Simulation summary

The (Ga(Zr)–V(O)) defect complex in monoclinic zirconia (space group P2₁/c, no. 14) (charge -2, spin 1/2, on the O site with 3 Zr at a mean 2.09 Å, about C1 symmetry, nucleus: Zr with 7 O at 2.05 to 2.28 Å, 3.38 Å from the atom with the most spin) was studied in HSE (remark: hardly checked against measurements for such a metal; much of the isotropic part may be the PAW potential's error; the isotropic part is numerically unsure by about 3 MHz; the orbital term is left out, and may be large; the isotropic part lacks core polarization), where its smallest-magnitude principal value of the ⁹¹Zr hyperfine tensor equals 4.60 MHz, its ⁹¹Zr hyperfine interaction tensor eigenvalue of second-largest magnitude equals 7.66 MHz and its largest-magnitude principal value of the ⁹¹Zr hyperfine tensor equals 10.2 MHz.